First-principles data

Si0.5Ge0.5 grown pseudomorphically on Si(001), Si atom (bonded to 2 Si at 2.37 to 2.50 Å and 1 Ge at 2.41 Å; 1.9 Å from the defect's centre; 3.5 Å into the Si0.5Ge0.5 from the interface) at a Si vacancy (charge -1; spin moment 1 μB; 4.9 Å into the Si0.5Ge0.5 from the interface) in a stack by PBEsol ΔSCF on HSE06 geometries (remark: atoms' shifts narrowly missed their lab check; one small model of the interface; includes a move of the unpaired electrons, which photoemission may not show; the frozen core made Si's shifts 12% too large in test molecules) -> final-state relaxation contribution to the Si 2p BE shift vs. the same atom with no defect -0.42 eV